First-principles data

According to r2SCAN, tetragonal Pd4 Sc3 Sn1 (P4/mmm) has a permittivity at 633 nm (ε1) of -4.0 and a permittivity at 633 nm (ε2) of 9.5.
According to r²SCAN+rVV10, orthorhombic I5 Po1 Ra4 (Immm) has a permittivity at 633 nm (ε1) of 2.9 and a permittivity at 633 nm (ε2) of 0.33.
According to r2SCAN, tetragonal Ga3 Pd4 Sn1 Y2 (P-4m2) has a permittivity at 633 nm (ε1) of -7.4 and a permittivity at 633 nm (ε2) of 13.
At the r2SCAN level, BaRhZn2In (P4/mmm) shows a permittivity at 633 nm (ε1) of 11 and a permittivity at 633 nm (ε2) of 13.
At the r2SCAN level, cubic Mo1 Rh7 (Fm-3m) shows a permittivity at 633 nm (ε1) of -30 and a permittivity at 633 nm (ε2) of 40.
According to r2SCAN, tetragonal Al4 Cu9 Sr1 (I4/mcm) has a permittivity at 633 nm (ε1) of -10 and a permittivity at 633 nm (ε2) of 11.
At the r2SCAN level, tetragonal Al3 Ni1 Pt4 Y2 (P-4m2) shows a permittivity at 633 nm (ε1) of -7.3 and a permittivity at 633 nm (ε2) of 17.
At the r2SCAN level, ZrPd8Zn2 (C2/m) shows a permittivity at 633 nm (ε1) of -3.1 and a permittivity at 633 nm (ε2) of 24.
At the r2SCAN level, tetragonal Ag1 Pd2 Y3 (P4/mmm) shows a permittivity at 633 nm (ε1) of -6.0 and a permittivity at 633 nm (ε2) of 7.4.
According to r2SCAN, tetragonal Ca2 Ge3 Ni4 Pt1 (P-4m2) has a permittivity at 633 nm (ε1) of -7.4 and a permittivity at 633 nm (ε2) of 13.
At the r2SCAN level, tetragonal Cu2 Pr1 Sn2 (P4/nmm) shows a permittivity at 633 nm (ε1) of 1.6 and a permittivity at 633 nm (ε2) of 22.
According to r2SCAN, rhombohedral ordered Ba0.75Sr0.25Al2 (R3m) has a permittivity at 633 nm (ε1) of -8.8 and a permittivity at 633 nm (ε2) of 18.
At the r2SCAN level, Ca3Pt7Si4 (C2/m) shows a permittivity at 633 nm (ε1) of -0.90 and a permittivity at 633 nm (ε2) of 16.
According to r2SCAN, orthorhombic Ag1 Ga4 Sc1 (Immm) has a permittivity at 633 nm (ε1) of -8.0 and a permittivity at 633 nm (ε2) of 29.
According to r2SCAN, Hf2Ti2C3 (C2/m) has a permittivity at 633 nm (ε1) of 6.2 and a permittivity at 633 nm (ε2) of 14.
According to r2SCAN, orthorhombic Cu1 In2 Ir1 (Amm2) has a permittivity at 633 nm (ε1) of -1.6 and a permittivity at 633 nm (ε2) of 17.
According to r2SCAN, orthorhombic Ca4 Pt1 Zn3 (Pmm2) has a permittivity at 633 nm (ε1) of -8.8 and a permittivity at 633 nm (ε2) of 8.8.
At the r2SCAN level, orthorhombic B2 C2 Mo3 Ta1 (Amm2) shows a permittivity at 633 nm (ε1) of 11 and a permittivity at 633 nm (ε2) of 31.
According to r²SCAN+rVV10, orthorhombic Au1 Sb3 (Cmmm) has a permittivity at 633 nm (ε1) of -39 and a permittivity at 633 nm (ε2) of 15.
According to r2SCAN, SrYb2(PO4)2·2H2O (C2/m) has a permittivity at 633 nm (ε1) of 2.7 and a permittivity at 633 nm (ε2) of 1.2.
At the r²SCAN+rVV10 level, orthorhombic As6 Eu5 Sn2 (Pbam) shows a permittivity at 633 nm (ε1) of 11 and a permittivity at 633 nm (ε2) of 7.9.
According to r2SCAN, tetragonal Al4 La2 Pd3 Pt1 (P-4m2) has a permittivity at 633 nm (ε1) of -7.4 and a permittivity at 633 nm (ε2) of 13.
According to r2SCAN, orthorhombic In1 La3 Ni1 Rh2 Sn2 (Amm2) has a permittivity at 633 nm (ε1) of 0.75 and a permittivity at 633 nm (ε2) of 22.
At the r2SCAN level, monoclinic Pd2 Rh3 Ti4 (C2/m) shows a permittivity at 633 nm (ε1) of 7.0 and a permittivity at 633 nm (ε2) of 24.